DFT (r2SCAN) predicts that orthorhombic Nb-Ir compound Nb$_5$Ir$_7$ (#25) has a density of states within about 0.4 eV of the Fermi level of 0.762 states/eV per atom.

DFT (LDA) predicts that B2 RuAl (remark: doubtful) has a density of states within about 0.4 eV of the Fermi level of 0.692 states/eV per atom.

hybrid DFT (HSE06) gives a slab cut parallel to the (001) plane of Al$_5$Se$_8$ (aluminum selenide) (with a thickness of about 10 Å) a work function of 6.04 eV.

PET-OMat-S (machine-learned potential) predicts that the $\mathrm{V_{Fe}}^{×}$ defect in rhombohedral Sc-Fe-Ir compound Sc$_2$Fe$_3$Ir (#166) (24-site supercell, all Δμ = 0 relative to the elemental phases) has a formation energy of 2.20 eV.

r2SCAN+D3(BJ) gives the $\mathrm{S_{Te}}$ defect in monoclinic Cu$_2$Te (copper telluride) (#12) (1/8 substitution) a lattice constant a of 7.713 Å, a lattice constant b of 3.867 Å, a lattice constant c of 7.345 Å, a mean distance from the doped site to its 6 nearest neighbours of 2.412 Å and a change in volume per atom of -2.121 %.

hybrid DFT (HSE06) predicts that the $\mathrm{Pt_{Ir}}$ defect in cubic Ta-Ir compound Ta$_3$Ir (#223) (1/8 substitution) (remark: doubtful: it includes the strain energy of another functional's geometry) has a substitution energy of 0.33 eV.

hybrid DFT (HSE06) gives rhombohedral Hg$_2$Zn$_6$S$_5$Se$_3$ (#160) a lattice constant a of 3.981 Å and a lattice constant c of 78.88 Å.

SevenNet-0 (machine-learned potential) gives a (10$\bar{1}$0)-oriented hexagonal La-Ir-Ni-Zn compound La$_3$IrNi$_2$Zn$_3$ surface (#189) (6.2 Å thick film) a surface energy of 0.80 J/m2.

vdW-DF-cx gives the $\mathrm{Ti_{Zr}}^{×}$ defect in monoclinic Sr$_2$ZrTiO$_6$ (strontium zirconium titanium oxide) (#12) (40-site supercell, all Δμ = 0 relative to the elemental phases) (remark: doubtful: it includes the strain energy of another functional's geometry) a formation energy of 0.68 eV.

vdW-DF gives the $\mathrm{Co_{Pd}}$ defect (4-fold site) in orthorhombic BaPd$_2$P$_2$ (barium palladium phosphide) (#67) (1/12 substitution) a density of states within about 0.4 eV of the Fermi level of 0.539 states/eV per atom.

DFT-PBEsol predicts that the (100) facet of tetragonal Ba$_4$LaO$_5$ (barium lanthanum oxide) (#79) (12.8 Å thick film) has a calculated band gap of 0.00 eV.

DFT (LDA) gives Ge3As2P (C2/m) (remark: doubtful: it includes the strain energy of another functional's geometry) a formation energy of -0.01 eV/atom.

DFT (r2SCAN) predicts that the $\mathrm{Bi_{Si}}$ defect (site 2 of 2) in orthorhombic Co$_6$Hf$_2$ZrSi$_6$ (cobalt hafnium zirconium silicide) (#69) (1/18 substitution) (remark: doubtful: two programs disagree under PBEsol) has a substitution energy of 4.29 eV.

DFT (r2SCAN) predicts that orthorhombic BaSr$_3$Se$_3$Te (#47) has a bulk modulus of 40 GPa.

DFT-PBEsol gives cubic Hf-Fe-Pt-Al compound HfFePtAl (#216) a density of states within about 0.2 eV of the Fermi level of 0.340 states/eV per atom, a mean Fermi velocity of 4.423 10⁵ m/s, a spin polarisation near the Fermi level of 88.31 %, a shear modulus (Hill average) of 63.59 GPa, a Young's modulus (Hill average) of 171.9 GPa and an elastic constant C11 of 247.4 GPa.

HSE12s predicts that a (100)-oriented tetragonal Ba-Pt-Zn compound BaPt$_2$Zn$_2$ surface (#139) (10.8 Å thick film) (remark: doubtful: it includes the strain energy of another functional's geometry) has a surface energy of 0.88 J/m2.